formation of solid tungsten from W(C₆H₆)₂(g) and 6 H₂(g) with release of 6 C₂H₄(g); ωB97M-V with measured sublimation enthalpies (remark: this method missed its lab check); ΔH_298K for the reaction -1.42 eV